Computed values

With r2SCAN meta-GGA, we obtain for BiSnO2F (P21/m) an average QTAIM atomic volume of Bi of 19.9 Å^3, an average QTAIM atomic volume of Sn of 27.0 Å^3, an average QTAIM atomic volume of O of 12.8 Å^3 and an average QTAIM atomic volume of F of 12.7 Å^3.
Calculations on Sn₂Au₄Y₃Si₂ (Immm, No. 71) with r2SCAN meta-GGA yield a DOS at EF with SOC of 0.27 per eV per atom.
With r2SCAN meta-GGA, we obtain for Sc6In2ON (Fm-3m) a main component Vzz of the EFG tensor at Sc of -4.54 ×10²¹ V/m², a Sc quadrupolar asymmetry parameter ηQ of 0.00, an absolute value of eQV_zz/h at the scandium nucleus of 24.1 MHz, a frequency of the uppermost Sc NQR line of 5.17 MHz, a main component Vzz of the EFG tensor at In of 0.00 ×10²¹ V/m² and a main component Vzz of the EFG tensor at O of 0.00 ×10²¹ V/m².
With HSE06 hybrid DFT, we obtain for AlInHgTe₄ (I4̄, No. 82) a theoretical bandgap energy of 1.79 eV.
With r2SCAN meta-GGA, we obtain for TiNpS₃ (Pnma, No. 62) a main component Vzz of the EFG tensor at Ti of -3.82 ×10²¹ V/m², a Ti quadrupolar asymmetry parameter ηQ of 0.33, an absolute value of eQV_zz/h at the titanium nucleus of 22.8 MHz and a frequency of the uppermost Ti NQR line of 4.83 MHz.
Calculations on Pd₃Sr₂Ge₄Si (P4̄m2, No. 115) with r2SCAN meta-GGA yield a real part of the relative permittivity at 633 nm of -6.6 and an imaginary part of the relative permittivity at 633 nm of 13.
Calculations on RhAlO₃ (P6₃/mmc, No. 194) with r2SCAN meta-GGA yield a main component Vzz of the EFG tensor at Al of -0.177 ×10²¹ V/m², an Al quadrupolar asymmetry parameter ηQ of 0.00, an absolute value of eQV_zz/h at the aluminum nucleus of 0.626 MHz, a frequency of the uppermost Al NQR line of 0.188 MHz, a main component Vzz of the EFG tensor at Rh of -1.34 ×10²¹ V/m² and a Rh quadrupolar asymmetry parameter ηQ of 0.00.
Calculations on Sm₂PrCs₃Se₆ (C2/m, No. 12) with r²SCAN+rVV10 yield an electron effective mass along b of 0.44 m_e, an electron effective mass along the a axis of 0.44 m_e and a conduction-band effective mass normal to the (001) plane of 0.60 m_e.
Calculations on HgCs₂GeTe₄ (I4̄2m, No. 121) with r²SCAN+rVV10 yield an absolute value of eQV_zz/h at the germanium nucleus of 7.53 MHz, a frequency of the uppermost Ge NQR line of 1.26 MHz, a main component Vzz of the EFG tensor at Te of 52.3 ×10²¹ V/m² and a Te quadrupolar asymmetry parameter ηQ of 0.85.
Calculations on Ac₂SeS₂ (P3̄m1, No. 164) with HSE06 hybrid DFT yield a theoretical smallest direct gap of 3.64 eV, a theoretical band gap with SOC of 3.21 eV and a theoretical spin-orbit-corrected direct band-gap energy of 3.47 eV.
With r²SCAN+rVV10, we obtain for SnFr₂Cl₆ (Fm3̄m, No. 225) an E_form of -1.85 eV/atom.
With r2SCAN meta-GGA, we obtain for Sn₄Mn₆YGe₂ (P6/mmm, No. 191) a DOS at EF with SOC of 0.52 per eV per atom.
With r2SCAN meta-GGA, we obtain for Zn₁₅Cu₄Ni (P4/mmm, No. 123) an average QTAIM atomic volume of Ni of 13.1 Å^3, an average QTAIM atomic volume of Cu of 13.2 Å^3 and an average QTAIM atomic volume of Zn of 12.9 Å^3.
Calculations on TcLaSiN (P4/nmm, No. 129) with r2SCAN meta-GGA yield a La 5d contribution to N(EF) in states per eV per La atom of 0.21, a La 4f contribution to N(EF) in states per eV per La atom of 0.034, a Tc 4d contribution to N(EF) in states per eV per Tc atom of 1.07, a Si 3p contribution to N(EF) in states per eV per Si atom of 0.069 and a N 2p contribution to N(EF) in states per eV per N atom of 0.037.
With r2SCAN meta-GGA, we obtain for Al₅AgS₈ (F4̄3m, No. 216) an E_form of -1.12 eV/atom.
With r2SCAN meta-GGA, we obtain for V₂TiC₂ (Immm, No. 71) an unscreened free-electron (Drude) plasma energy of 3.68 eV, a lowest bare plasma energy over all polarisations of 2.35 eV, a lowest bulk plasmon energy of 12.72 eV, an opaque-surface solar absorptance α_sol of 46 %, a T_vis of a 10 nm film of 22 % and an energy width ΔE of the hyperbolic window of 0.00 eV.
With r²SCAN+rVV10, we obtain for C₉H₄Ag₂N₂O₃ (C2/c, No. 15) a theoretical bandgap energy of 1.75 eV.
With r²SCAN+rVV10 shifted to the HSE06 gap, we obtain for CdCsHSe₂ (Cmme, No. 67) a real part of the refractive index for E ∥ a at 589 nm of 2.32, a refractive index along the b axis at 589 nm of 2.42 and an index of refraction for c-polarized light (589 nm) of 2.52.
Calculations on Pt₄Pd₄V (I4/mmm, No. 139) with r2SCAN meta-GGA yield an average QTAIM charge of V of 1.46 e, an average QTAIM charge of Pd of -0.01 e and an average QTAIM charge of Pt of -0.35 e.
With r2SCAN meta-GGA, we obtain for BiCo₂Sc₈ (C2/m, No. 12) a DOS at EF with SOC of 0.75 per eV per atom.
With r2SCAN meta-GGA, we obtain for CuPtRh₆ (C2/m, No. 12) a Rh 4d contribution to N(EF) in states per eV per Rh atom of 1.23, a Pt 5d contribution to N(EF) in states per eV per Pt atom of 1.08 and a Cu 3d contribution to N(EF) in states per eV per Cu atom of 0.45.
Calculations on AgCu₃Y₄ (Pmmm, No. 47) with r2SCAN meta-GGA yield an elastic modulus c44 of 33.1 GPa, an elastic modulus c55 of 36.4 GPa and an elastic modulus c66 of 36.0 GPa.
With r2SCAN meta-GGA, we obtain for CuNi₄Ta (F4̄3m, No. 216) a Ta 5d contribution to N(EF) in states per eV per Ta atom of 0.47, a Ni 3d contribution to N(EF) in states per eV per Ni atom of 0.64 and a Cu 3d contribution to N(EF) in states per eV per Cu atom of 0.080.
With r²SCAN+rVV10 shifted to the HSE06 gap, we obtain for BaHfBr6 (C2/m) a long-wavelength index of refraction of 1.95, a high-frequency dielectric constant of 3.82, a refractive index at a wavelength of 589 nm of 2.02, a long-wavelength birefringence of 0.049, a birefringence Δn at 589 nm of 0.056 and an Abbe coefficient of 20.